| Crystal | Case | Functional | Remark | Result |
|---|---|---|---|---|
| gas-phase reaction Al(N(CH3)2)2Cl → AlH(N(CH3)2)Cl + CH3NCH2 | - | transition-state theory on PBE0-D3(BJ) with Lindemann falloff | the same calculation in ωB97M-V missed its lab check on main-group rates; the saddle lies below the separated products | log10 of the rate coefficient in s⁻¹ at 300 °C with N2 as bath gas at 100 Pa -2.1 |
| inward diffusion of Si at the Al-terminated Al3Ta(110) surface | 1.4 Si atoms/nm², from its most stable site on the surface to that 2.15 to 5 Å deep | r2SCAN+rVV10 + harmonic transition-state theory on rescaled rev-vdW-DF2 geometries and vibrations | not checked against measurements; metastable, as a structure with a displaced host atom lies lower; a lower minimum on the outer side makes the barrier from there higher; the saddle leads to a state with a displaced host atom | decadic logarithm of the 200 °C rate coefficient in s⁻¹ -22.7; decadic logarithm of the 300 °C rate coefficient in s⁻¹ -16.7; decadic logarithm of the 400 °C rate coefficient in s⁻¹ -12.5 |
| nitrogen outdiffusion at the iridium (111) surface | weakest-bound N_ads of 3 per cell (5.2 atoms nm⁻²), starting 2.15–4.3 Å below the surface and ending in the first 2.15 Å below it, both at minimum-energy sites, coadsorbates staying on the surface | r2SCAN+rVV10 + harmonic transition-state theory on rescaled rev-vdW-DF2 geometries and vibrations | not checked against measurements | decadic logarithm of the 200 °C rate coefficient in s⁻¹ -10.4; decadic logarithm of the 300 °C rate coefficient in s⁻¹ -6.3; decadic logarithm of the 400 °C rate coefficient in s⁻¹ -3.4 |
| gas-phase reaction SiI3OH → SiI2O + HI | - | transition-state theory on ωB97M-V//PBE0-D3(BJ) with Lindemann falloff | this method missed its lab check on main-group rates; the saddle lies below the separated products | log10 of the rate coefficient in s⁻¹ at 300 °C with N2 as bath gas at 100 Pa -8.0 |
| inward diffusion of O at the Si-terminated tetragonal MoSi2(112) surface | 1.2 O atoms/nm², from its most stable site up to 2.15 Å deep to that 2.15 to 4.3 Å deep | BEEF-vdW + harmonic transition-state theory on rescaled rev-vdW-DF2 geometries and vibrations | not checked against measurements | decadic logarithm of the 200 °C rate coefficient in s⁻¹ -0.7; decadic logarithm of the 300 °C rate coefficient in s⁻¹ 1.7; decadic logarithm of the 400 °C rate coefficient in s⁻¹ 3.3 |
| the gas-phase reaction Si(CH3)3(OC(CF3)(CHC(CF3)(O))) → Si(CH2)(CH3)(OC(CF3)(CHC(CF3)(O))) + CH4 | - | transition-state theory on ωB97M-V//PBE0-D3(BJ) with Lindemann falloff | this method missed its lab check on main-group rates | log10 of the rate coefficient in s⁻¹ at 300 °C with N2 as bath gas at 100 Pa -19.7 |
| H penetration into Cu(100) | θ_H = 1.7 atoms/nm², lowest subsurface minimum ≤ 2.15 Å deep → lowest minimum 2.15–4.3 Å deep, tunneling excluded | rev-vdW-DF2 + harmonic transition-state theory | - | decadic logarithm of the 200 °C rate coefficient in s⁻¹ 9.9; decadic logarithm of the 300 °C rate coefficient in s⁻¹ 10.4; decadic logarithm of the 400 °C rate coefficient in s⁻¹ 10.8 |
| amorphous hydrogenated silicon carbonitride (a-SiCN:H) containing 21 at.% hydrogen (Si46N32C26H28 model) | reaction Si-N + H2O → Si-OH + H-N of one molecule with one Si-N bond, single representative site, d(Si–N) = 1.81 Å, attacked Si coordination: 3 N + 1 C, leaving N coordination: 3 Si, ∠Si–N–Si = 113° and 121° to the breaking bond | transition-state theory on r2SCAN+rVV10 | not checked against measurements; the glass is a bond-switching model; other bonds change too; this glass's gap and easiest reactions may be those of defects; may be several orders of magnitude too high; the highest of 2 saddles; rough, as the saddle's unstable mode wasn't resolved; no tunnelling or back reaction | log₁₀ k (k in s⁻¹, from the reactant complex, 25 °C) -19.9; lg r at 25 °C (reaction frequency r per bond in s⁻¹, gas uptake equilibrated at 1 bar) -22.8 |
| amorphous La2Si2O7 | reaction Si-O + H2O → Si-OH + H-O of one molecule with one Si-O bond, at one 1.59 Å bond picked as typical, with the attacked Si bonded to 4 O, and the leaving O to 1 Si and 2 La at angles of 95° and 119° to the bond | transition-state theory on r2SCAN+rVV10 | not checked against measurements; a learned potential made the glass; other bonds change too; may be several orders of magnitude too high; the search is unsure in glasses with a metal; the attacked bond doesn't fully break; no tunnelling or back reaction | log₁₀ k (k in s⁻¹, from the reactant complex, 25 °C) -1.1; lg r at 25 °C (reaction frequency r per bond in s⁻¹, gas uptake equilibrated at 1 bar) -13.2 |
| non-crystalline SiBCN with 8 atom % H (represented by Si28B24N54C8H10) | reaction B-N + H2O → B-OH + H-N of one molecule with one B-N bond, one scissile bond of 1.46 Å, chosen for a low-energy TS, B under attack linked to 2 N and 1 C, leaving-group N linked to 1 B and 2 Si at 109° and 114° to the scissile bond | transition-state theory on r2SCAN+rVV10 | not checked against measurements; the glass is a bond-switching model; this glass's gap and easiest reactions may be those of defects; the attacked bond doesn't fully break; no tunnelling or back reaction | log₁₀ k (k in s⁻¹, from the reactant complex, 400 °C) 5.7; lg r at 400 °C (reaction frequency r per bond in s⁻¹, gas uptake equilibrated at 1 bar) 4.3; log₁₀ k (k in s⁻¹, from the reactant complex, 900 °C) 8.1; lg r at 900 °C (reaction frequency r per bond in s⁻¹, gas uptake equilibrated at 1 bar) 4.7 |
| a-SiC:H (42 at.% H, Si40C44H60) | reaction Si-H + HF → Si-F + H2 of one molecule with one Si-H bond, local geometry of one 1.49 Å bond selected for an energetically low transition state: target Si 1.49 Å from its H and 1.85, 1.93 and 1.97 Å from its three C, outgoing H linked to 1 Si | transition-state theory on r2SCAN+rVV10 | not checked against measurements; the glass is a bond-switching model; may be several orders of magnitude too high; no tunnelling or back reaction | log₁₀ k (k in s⁻¹, from the reactant complex, 25 °C) -6.6; lg r at 25 °C (reaction frequency r per bond in s⁻¹, gas uptake equilibrated at 1 bar) -7.7 |
| C penetration into Nb(110) | C coverage 1.6 atoms/nm², from the most stable surface site to the most stable subsurface site up to 2.15 Å deep | RPBE + harmonic transition-state theory on rescaled rev-vdW-DF2 geometries and vibrations | - | decadic logarithm of the 200 °C rate coefficient in s⁻¹ 1.0; decadic logarithm of the 300 °C rate coefficient in s⁻¹ 3.1; decadic logarithm of the 400 °C rate coefficient in s⁻¹ 4.6 |